{"compound": "MgCd4Hg3S8", "space_group": "P3m1", "system": "Al substituting for Hg (site 3 of 3), 1 in 9", "method": "DFT (PBEsol)", "remark": "doubtful", "total spin moment per cell [Bohr magnetons]": 0.295, "largest atomic spin magnetic moment [Bohr magnetons]": 0.021}